Compound & Space group & Case & Functional & Remark & Result \\
\hline
InCoO$_4$ & #14 & - & PBEsol & - & near-Fermi-level density of states (DOS, window half-width ≈ 0.4 eV) 0.506 states/eV per atom; spin polarization near E$_F$ -60.00 %; Hill-averaged shear modulus G$_H$ 75.58 GPa; modulus of elasticity (Hill average) 189.1 GPa; largest on-site spin moment 0.994 Bohr magnetons; polycrystalline Poisson's ratio ν (Hill average) 0.251 \\
MoTaNb$_2$ & #47 & on the lattice of Nb2WMo & vdW-DF2 & - & calculated E$_{gap}$ 0.00 eV \\
Cd2HgS2Te & Imm2 & - & r2SCAN & - & mean atomic volume 28.5 Å3/atom \\
NbTi$_2$Se$_6$ & #148 & - & HSE06+D3(BJ) & - & formation energy per atom -1.15 eV/atom \\
SnSTe & P-6m2 & on the lattice of TiSTe & r2SCAN+rVV10 & - & calculated E$_{gap}$ 0.00 eV \\
LiTl2GaF6 & P-3m1 & - & r2SCAN & - & a 5.894 angstrom; c lattice constant 5.018 angstrom; ρ$_{calc}$ 6.594 g/cc; mean nearest-neighbour (NN) spacing 2.120 angstrom \\
Fr2Rb2CuAg3Te4 & Cm & - & HSE06 & - & mean atomic volume 36.4 Å3/atom \\
CdZn$_3$Mg$_2$Se$_4$Te$_2$ & #8 & - & PBEsol & - & electron band mass 0.09 m_0 \\
Mn$_2$La$_2$O$_3$Te$_2$ & #139 & -2.4% biaxial strain in the (100) plane & HSE06 & - & frequency of the lowest Γ-point optical mode (negative values denote imaginary frequencies) 65.70 cm-1 \\
CaMgSe2 & P4/mmm & - & PBEsol & - & formation energy per atom -1.60 eV/atom \\
Rh$_2$IrW & #63 & - & r2SCAN & - & ρ$_{calc}$ 17.04 g/cc; mean nearest-neighbour (NN) spacing 2.683 angstrom; a 5.468 angstrom; b lattice parameter 9.509 angstrom; c lattice constant 4.362 angstrom; average bond length from Ir to its 12 closest atoms 2.717 angstrom \\
KAcSe$_2$ & #166 & -1% biaxial strain in the (0001) plane & r2SCAN & - & a 4.530 angstrom; c lattice constant 23.15 angstrom; ρ$_{calc}$ 5.135 g/cc; mean nearest-neighbour (NN) spacing 3.189 angstrom; shortest K–X distance (X in the first shell) 3.387 angstrom; d$_{max}$ from K to its first coordination shell 3.387 angstrom \\
PdBa & #166 & - & HSE06 & doubtful & near-Fermi-level density of states (DOS, window half-width ≈ 0.2 eV) 0.389 states/eV per atom; mean carrier speed at the Fermi energy 3.908 10⁵ m/s \\
AuBiO2 & C2/m & - & PBEsol & - & Debye temperature derived from elastic moduli 167.6 K \\
ordered CuS$_{0.5}$Te$_{0.5}$ & #115 & - & HSE06 & - & calculated E$_{gap}$ 0.00 eV \\
PbGe$_3$Si$_6$ & #44 & - & LDA & - & calculated E$_{gap}$ 0.00 eV \\